C13H10BrNO2 [P-1]
functional: r²SCAN+rVV10
electrons per atom (filled shells, N 2p): 3.5
band centre from the valence band top (filled shells, N 2p): -4.58 eV
electrons per atom (filled shells, Br 4p): 5.0
band centre from the valence band top (filled shells, Br 4p): -2.97 eV

BaLaZn4 [P6/mmm]
functional: r2SCAN
electrons per atom (filled shells, Zn 3d): 10
band centre from the Fermi level (filled shells, Zn 3d): -7.21 eV

tin(II) metaphosphate (SnP2O6) [C2/c]
functional: r2SCAN
electrons per atom (filled shells, Sn 5s): 1.8
band centre from the valence band top (filled shells, Sn 5s): -3.55 eV
electrons per atom (filled shells, Sn 5p): 0.8
band centre from the valence band top (filled shells, Sn 5p): -5.14 eV
electrons per atom (filled shells, P 3p): 1.1
band centre from the valence band top (filled shells, P 3p): -6.98 eV

LaSc2Co9 [R-3m]
functional: r2SCAN
electrons per atom (filled shells, La 5d): 2.7
band centre from the Fermi level (filled shells, La 5d): -2.95 eV
electrons per atom (filled shells, La 4f): 0.3
band centre from the Fermi level (filled shells, La 4f): -1.97 eV
electrons per atom (filled shells, Sc 3d): 1.9
band centre from the Fermi level (filled shells, Sc 3d): -2.23 eV

MgRh4Zn2In [P4/mmm]
functional: r2SCAN
electrons per atom (filled shells, In 5p): 2.3
band centre from the Fermi level (filled shells, In 5p): -3.61 eV

samarium formate (Sm(HCO2)3) [R3m]
functional: r2SCAN
electrons per atom (filled shells, O 2p): 4.7
band centre from the valence band top (filled shells, O 2p): -3.09 eV

YbMn2Si2 [I4/mmm]
functional: r2SCAN
electrons per atom (filled shells, Yb 5d): 2.1
band centre from the Fermi level (filled shells, Yb 5d): -4.00 eV
electrons per atom (filled shells, Yb 4f): 13.7
band centre from the Fermi level (filled shells, Yb 4f): -0.38 eV
electrons per atom (filled shells, Mn 3d): 5.7
band centre from the Fermi level (filled shells, Mn 3d): -3.05 eV

Ba2Pt9Ga16 [Immm]
functional: r2SCAN
electrons per atom (filled shells, Ba 5p): 5.9
band centre from the Fermi level (filled shells, Ba 5p): -13.30 eV
electrons per atom (filled shells, Pt 5d): 9.0
band centre from the Fermi level (filled shells, Pt 5d): -3.83 eV
electrons per atom (filled shells, Ga 4s): 1.1
band centre from the Fermi level (filled shells, Ga 4s): -6.68 eV

BaCu2Ge [Pmmn]
functional: r2SCAN
electrons per atom (filled shells, Ba 5p): 6.0
band centre from the Fermi level (filled shells, Ba 5p): -14.22 eV
electrons per atom (filled shells, Cu 3d): 9.8
band centre from the Fermi level (filled shells, Cu 3d): -3.34 eV
electrons per atom (filled shells, Ge 4s): 1.6
band centre from the Fermi level (filled shells, Ge 4s): -8.84 eV

La6Pt3Ge [P2_1/m]
functional: r2SCAN
electrons per atom (filled shells, La 5d): 2.1
band centre from the Fermi level (filled shells, La 5d): -2.17 eV
electrons per atom (filled shells, La 4f): 0.2
band centre from the Fermi level (filled shells, La 4f): -2.25 eV
electrons per atom (filled shells, Pt 5d): 8.9
band centre from the Fermi level (filled shells, Pt 5d): -3.82 eV

Pb3As2Te2S4 [R-3m]
functional: r²SCAN+rVV10
electrons per atom (filled shells, Te 5s): 1.9
band centre from the valence band top (filled shells, Te 5s): -11.22 eV
electrons per atom (filled shells, Te 5p): 4.1
band centre from the valence band top (filled shells, Te 5p): -2.85 eV
electrons per atom (filled shells, S 3p): 4.6
band centre from the valence band top (filled shells, S 3p): -2.85 eV

Nb2OsPtSn2 [I-42d]
functional: r2SCAN
electrons per atom (filled shells, Sn 5s): 1.3
band centre from the valence band top (filled shells, Sn 5s): -7.88 eV
electrons per atom (filled shells, Sn 5p): 2.9
band centre from the valence band top (filled shells, Sn 5p): -2.98 eV

C24H12N2S2 [P-1]
functional: r²SCAN+rVV10
electrons per atom (filled shells, S 3p): 3.6
band centre from the valence band top (filled shells, S 3p): -3.74 eV

Ta2As [Pnnm]
functional: r2SCAN
electrons per atom (filled shells, Ta 5d): 4.1
band centre from the Fermi level (filled shells, Ta 5d): -2.97 eV
electrons per atom (filled shells, As 4s): 1.4
band centre from the Fermi level (filled shells, As 4s): -13.11 eV
electrons per atom (filled shells, As 4p): 3.6
band centre from the Fermi level (filled shells, As 4p): -5.34 eV

Zr9Mo4Rh [P63/mmc]
functional: r2SCAN
electrons per atom (filled shells, Zr 4d): 3.0
band centre from the Fermi level (filled shells, Zr 4d): -1.62 eV
electrons per atom (filled shells, Mo 4d): 5.3
band centre from the Fermi level (filled shells, Mo 4d): -2.03 eV
electrons per atom (filled shells, Rh 4d): 8.3
band centre from the Fermi level (filled shells, Rh 4d): -3.41 eV

Ti3MnC2As2 [P3m1]
functional: r2SCAN
electrons per atom (filled shells, Ti 3d): 2.9
band centre from the Fermi level (filled shells, Ti 3d): -2.70 eV
electrons per atom (filled shells, Mn 3d): 5.7
band centre from the Fermi level (filled shells, Mn 3d): -2.87 eV
electrons per atom (filled shells, C 2p): 3.4
band centre from the Fermi level (filled shells, C 2p): -3.65 eV

C12H22Cl2CoN2O12 [P-1]
functional: r²SCAN+U+rVV10
electrons per atom (filled shells, N 2p): 3.6
band centre from the valence band top (filled shells, N 2p): -4.64 eV
electrons per atom (filled shells, H 1s): 0.5
band centre from the valence band top (filled shells, H 1s): -6.97 eV
electrons per atom (filled shells, Co 3d): 7.2
band centre from the valence band top (filled shells, Co 3d): -1.98 eV

Rh6IrPd [P4/mmm]
functional: r2SCAN
electrons per atom (filled shells, Rh 4d): 8.1
band centre from the Fermi level (filled shells, Rh 4d): -3.05 eV
electrons per atom (filled shells, Ir 5d): 7.7
band centre from the Fermi level (filled shells, Ir 5d): -3.81 eV
electrons per atom (filled shells, Pd 4d): 9.1
band centre from the Fermi level (filled shells, Pd 4d): -3.45 eV

Eu2Pb [Pnma]
functional: r2SCAN
electrons per atom (filled shells, Pb 6p): 3.0
band centre from the Fermi level (filled shells, Pb 6p): -1.61 eV

Ac3Ni2ScO9 [P-3m1]
functional: r²SCAN+U
electrons per atom (filled shells, Ac 5f): 0.4
band centre from the Fermi level (filled shells, Ac 5f): -2.70 eV
electrons per atom (filled shells, O 2p): 4.8
band centre from the Fermi level (filled shells, O 2p): -2.67 eV

kawazulite (Bi2Te2Se)
functional: r²SCAN+rVV10
electrons per atom (filled shells, Bi 6s): 2.0
band centre from the valence band top (filled shells, Bi 6s): -10.70 eV
electrons per atom (filled shells, Bi 6p): 2.5
electrons per atom (filled shells, Te 5s): 1.9
band centre from the valence band top (filled shells, Te 5s): -10.71 eV
electrons per atom (filled shells, Te 5p): 4.3

Li2Hg2TeO6 [C2/m]
functional: r2SCAN
electrons per atom (filled shells, O 2p): 5.1
band centre from the valence band top (filled shells, O 2p): -2.18 eV

BaPd2In5 [Immm]
functional: r2SCAN
electrons per atom (filled shells, In 5p): 2.1
band centre from the Fermi level (filled shells, In 5p): -2.98 eV

SrAgGa2 [Cmcm]
functional: r2SCAN
electrons per atom (filled shells, Ag 4d): 9.8
band centre from the Fermi level (filled shells, Ag 4d): -5.02 eV
electrons per atom (filled shells, Ga 4s): 1.3
band centre from the Fermi level (filled shells, Ga 4s): -6.14 eV
electrons per atom (filled shells, Ga 4p): 2.5
band centre from the Fermi level (filled shells, Ga 4p): -2.35 eV